According to mTASK, rubidium hexaiodopalladate(IV) (Rb₂PdI₆) (I4/m) (remark: doubtful) has an effective mass of electrons of 0.61 mₑ.
At the rVV10 level, a 2D form of Sb$_2$SSeI$_2$ (Pm) (N = 3 layers) shows an effective mass of electrons of 0.24 mₑ.